DFT results

Crystal & Symmetry & System & Method & Remark & Result \\
\hline
SiBr2I2 adsorbed on Si-terminated hexagonal MoSi2(10-11) & - & - & rev-vdW-DF2 & this method missed its lab check on binding energies & ΔG of adsorption at 200 °C and a pressure of 10 Pa, harmonic adsorbate model 0.70 eV; ΔG of adsorption at 300 °C and a pressure of 10 Pa, harmonic adsorbate model 0.97 eV; ΔG of adsorption at 400 °C and a pressure of 10 Pa, harmonic adsorbate model 1.24 eV \\
a single Al adatom at a B step (with a triangular microfacet), with Si in every second site of its edge, of Al(111) & - & - & transition-state theory on PBEsol with r2SCAN+rVV10's prefactor & the same calculation in r2SCAN+rVV10 missed its lab check on barriers; the added element's arrangement is assumed; the prefactor is assumed, and may be tenfold off; only a scale, as the barrier is under 3 kT & step-edge exchange rate per path for adatom descent at 25 °C 6.3e+11 s⁻¹; step-edge exchange rate per path for adatom descent at 100 °C 9.1e+11 s⁻¹; step-edge exchange rate per path for adatom descent at 250 °C 1.4e+12 s⁻¹; step-edge exchange rate per path for adatom descent at 400 °C 1.8e+12 s⁻¹ \\
SeF$_2$ + F⁺ + 2e⁻ channel in the electron ionization of gas-phase SeF$_3$ & - & - & r2SCAN-D4//ωB97X-D3(BJ) & not checked against measurements & thermodynamic threshold (T = 0 K) 20.53 eV \\
tetragonal (P42/nmc) Hf$_{0.5}$Zr$_{0.5}$O$_2$ doped with 6.25 at.% Ti (cation basis) & - & zero stress, one Hf$_{15}$Zr$_{15}$Ti$_2$O$_{64}$ special quasirandom structure (SQS) & HSE06 on r2SCAN+rVV10 geometries & not checked against measurements & calculated band gap E$_g$ (counting any defect levels) 5.15 eV \\
aqueous Si–O bond cleavage by H2O, assisted by HF, in the low-k organosilicate model cluster Si(CH$_3$)$_3$-OSiH$_3$ & - & direct mechanism with no adduct intermediate, 3 additional explicit waters, etchant concentration 1 mol/L & LC-ωPBE-D3(BJ)/SMD//B3LYP-D4 & this method missed its lab check & ΔG‡(25 °C, largest rise from reactants or any earlier minimum) 109.7 kJ/mol; log10 of the pseudo-first-order Eyring rate constant per bond in s⁻¹ at 25 °C and 1 mol/L etchant -6.4 \\
polar o-ZrO$_2$ co-doped with cation-site Ga (6.25%) and anion-site F (3.12%) & - & unstressed, one Zr$_{30}$Ga$_2$O$_{62}$F$_2$ special quasi-random structure, single-domain, long axis labelled 1, positive 3 along the polarization relative to the fluorite parent phase & DFT (LDA) & not checked against measurements & stiffness coefficient C11 360 GPa; stiffness coefficient C22 380 GPa; stiffness coefficient C33 381 GPa; stiffness coefficient C23 132 GPa; stiffness coefficient C13 117 GPa; stiffness coefficient C12 143 GPa \\
bare CoSi2(111), ending in a Si-Co-Si trilayer & - & surface Co atom (bonded to H and 7 Si; 0.6 Å below the adsorbate-free surface's top heavy atom) beside reacted SiH2(NEt2)2 (split into C8H21N2Si (on Co and Si) and H (on Co)), coverage 0.91 per nm² & PBEsol ΔSCF on r2SCAN+rVV10 geometries & its lab check passed, but had no case like this; its calibration, in a metal, may not carry over; other products may be lower & BE(Co 2p3/2) relative to the Fermi edge with single-line experimental calibration 778.60 eV \\
amorphous Si3N4 with 4.3 NH2 and 4.3 NH per nm² & - & (cyclopentadienyl)tris(dimethylamido)hafnium adsorbed on a full inhibitor layer of 1,2,4-triazole (bound by triazole + NH2* → C2H2N3* + NH3; 3.4 per nm²), 1.16 nm² cell & r2SCAN+rVV10 & not checked against measurements; one patch of a glass that a learned potential made; the slab has a lower form & adsorption energy of the intact molecule, negative when bound -0.86 eV \\
aqueous cleavage of the Zn-O bond of Zn(OH)(H2O)2-OZn(OH)(H2O)2 (a cluster model of an oxide of In, Ga, Zn or Sn, such as IGZO or ITO) by H2O2 (keeping its O-O bond) & - & pathway with the entering group first bound to the metal, at 1 M etchant with 3 more explicit waters & PBE0-D3(BJ)/SMD//B3LYP-D4 & this method missed its lab check; includes the metal's uptake of water; the metal may hold too few waters; forms with a further bridge, which can be much lower, were left out & free energy of the pre-reaction complex with respect to the isolated reactants at 25 °C -17.8 kJ/mol; G(TS1) − ΣG(isolated reactants) at 25 °C (Zn–O bond formation and 2 H transfers) -0.1 kJ/mol; free energy at 25 °C of the intermediate with the bond unbroken and a new non-aqua ligand on the metal centre, relative to the isolated reactants -7.3 kJ/mol; Gibbs free energy of TS2 (Zn–O bond cleavage) relative to the separated reactants at 25 °C 17.9 kJ/mol; G$_{rel}$ of the product complex (25 °C, reference: infinitely separated reactants) -1.5 kJ/mol \\
tetragonal ZrO$_2$ (P42/nmc) & - & epitaxial constraint: polar phase (011), biaxial strain -1%, orientation chosen by lowest energy for this phase & HSE06 on r2SCAN+rVV10 geometries & not checked against measurements & calculated band gap E$_g$ 5.70 eV \\
Pca2₁ ZrO$_2$ with 6.25% Ti on the cation sites & - & Zr$_{30}$Ti$_2$O$_{64}$ SQS (one configuration), (001) film, in-plane strain +3% biaxial, single domain, long axis labelled 1, polarization axis labelled 3 with its sense taken from the fluorite parent & DFT-PBEsol & not checked against measurements & clamped-film piezoelectric coefficient d$_{33}$,f along the film normal -20.75 pm/V \\
gas-phase reaction WCp2H2 + NH3 → WCpH2(NH2) + CpH & - & - & transition-state theory on r2SCAN-D4//PBE0-D3(BJ) & not checked against measurements; the saddle lies below the separated products; the barrier from the reactants' complex may be much higher & decadic logarithm of the rate per molecule (s⁻¹) at T = 200 °C with 100 Pa of the co-reactant -15.1; decadic logarithm of the rate per molecule (s⁻¹) at T = 300 °C with 100 Pa of the co-reactant -12.0; decadic logarithm of the rate per molecule (s⁻¹) at T = 400 °C with 100 Pa of the co-reactant -9.9 \\
Cl(ads) as an atomic adsorbate on Si-terminated Mo$_3$Si(110) & - & - & RPBE//rev-vdW-DF2 & the same calculation in rev-vdW-DF2 missed its lab check on binding energies & ΔG of adsorption at 200 °C and a pressure of 10 Pa, harmonic adsorbate model -1.89 eV; ΔG of adsorption at 300 °C and a pressure of 10 Pa, harmonic adsorbate model -1.69 eV; ΔG of adsorption at 400 °C and a pressure of 10 Pa, harmonic adsorbate model -1.48 eV \\
In on Sn's site in free-standing monolayer SnS (puckered) & - & - & DFT-HSE06 & one charge is never the lowest in HSE06 (negative U); such values missed their lab check & donor level (0/+1) above E$_v$ 1.09 eV; donor level (0/+1) below E$_c$ 1.14 eV; position of the +1/0 defect transition level relative to E$_{vac}$ -4.12 eV; acceptor level (-1/0) above E$_v$ 1.05 eV; acceptor level (-1/0) below E$_c$ 1.18 eV; position of the 0/-1 defect transition level relative to E$_{vac}$ -4.16 eV \\
reactant complex of the gas-phase reaction Ru(EtCp)(dmpd) + C6H5OH → Ru(OC6H5)(dmpd) + EtCpH & - & singlet; second reactant: a molecular model of a phenolic hydroxyl; surface modeled: an oxidised carbon mask, or a resist; EtCpH: 1-ethylcyclopentadiene, dmpd: 2,4-dimethylpentadienyl & ωB97X-D3(BJ) & - & H-C bond distance (bond that forms during the reaction) 2.69 Å; Mayer bond order of the new H–C bond made by the reaction 0.02 \\
the reaction MoH(NH2)Cp2* + H* → Mo(NH2)Cp2* + H2* on Mo/N-terminated β-Mo2N(001) & - & - & harmonic transition-state theory on rev-vdW-DF2 & this method missed its lab check on barriers; further bonds break past the saddle & log10 of the forward reaction rate per site in s⁻¹ at unit coverages and 200 °C -0.3; log10 of the forward reaction rate per site in s⁻¹ at unit coverages and 300 °C 2.2; log10 of the forward reaction rate per site in s⁻¹ at unit coverages and 400 °C 4.0; log10 of the reverse rate constant in s⁻¹ at 300 °C, per site at unit coverages 7.2 \\
gaseous La(iPrCp)2⁻ & - & singlet, anion of: bis(isopropylcyclopentadienyl)lanthanum & PBE0-D3(BJ)//ωB97X-D3(BJ) & a ground state's spin is unsure & electronic energy of the triplet state with respect to the singlet state 0.03 eV \\
TiSi$_2$(001) (Strukturbericht C54, clean surface) & - & surface Si atom (bonded to Si and 4 Ti, and to Si of the adsorbate; 0.2 Å above the adsorbate-free surface's top heavy atom) beside intact adsorbed SiH2(NEt2)2, surface coverage 0.64 nm⁻² & RPBE ΔSCF on r2SCAN+rVV10 geometries & its lab check passed, but had no case like this; the thin slab distorts; the surface is metastable, as it has a lower form; partly dissociated, with a bond stretched by over 18% & BE(Si 2p3/2) relative to the Fermi edge with single-line experimental calibration 99.25 eV; ΔBE(Si 2p3/2) vs. the substrate peak 0.17 eV \\
gaseous SnMe3(CF3) & - & - & PBE0-D3(BJ) & - & shortest Sn-C bond length (center to ligand) 2.138 Å; maximum centre–ligand Sn–C bond distance 2.217 Å; IAO net atomic charge on the central tin atom 1.14 e; Bader charge of the central Sn atom 1.61 e \\
free pair of neutral boron and mercury atoms & - & lowest electronic state found, interaction energy divided by the bare nuclear Coulomb repulsion & scalar-relativistic r2SCAN & not checked against measurements & Coulomb screening factor for atoms 1.8 Å apart 0.000154; Coulomb screening factor for atoms 2 Å apart -0.000107; Coulomb screening factor for atoms 2.2 Å apart -0.000201 \\
quartz (silica) & P3$_2$21, trigonal & Ge$_\text{Si}$, charge -1, spin 1/2, about C1 symmetry, nucleus: Ge with 4 O at 1.80 to 1.92 Å, part of the defect and with the most spin & DD-PBE0 on HSE06 geometries & a lower, rearranged state exists & ⁷³Ge quadrupolar coupling constant 39.4 MHz; Voronoi spin population of the atom 0.470 electrons \\
non-polar orthorhombic (Pbcn) Hf$_{0.5}$Zr$_{0.5}$O$_2$ where Mo fills 12.5% and charge-compensating vacancies fill 6.25% of the cation sites & - & zero stress, one Zr$_{14}$Hf$_{12}$Mo$_4$O$_{64}$ special quasirandom structure (SQS) & r2SCAN+rVV10 & - & CN_eff(Mo) 5.0; mean bond length of molybdenum atoms 1.870 Å; CN_eff(Hf) 6.1; mean bond length of hafnium atoms 2.100 Å; CN_eff(Zr) 5.9; mean bond length of zirconium atoms 2.110 Å \\
P63mc 4H-SiC with 1.56% substitution of Si by Sn (7.6×10²⁰ cm⁻³) & - & uncharged dopants in a regular array, each on a hexagonal site next to 4 carbon atoms, r2SCAN lattice as before doping, 3m symmetry at the dopant, SOC ignored & TASK on r2SCAN geometries & not checked against measurements; another form is close in energy, and other methods may prefer it & free carriers per dopant in the host bands 0.00 \\
Mo(110), with half a layer of O in threefold hollows (2×1) & - & C atom (bonded to 3 H and C; 2.5 Å above the adsorbate-free surface's top heavy atom; one of 2 alike) of intact adsorbed AlEt3, coverage 0.89 per nm² & RPBE ΔSCF on r2SCAN+rVV10 geometries & not checked against measurements; at best metastable, as a reacted form is lower & core-level C 1s binding-energy shift (relative to C bonded to 3 H and C in gaseous AlEt3, after adding the adsorbate-free surface's work function) -1.11 eV \\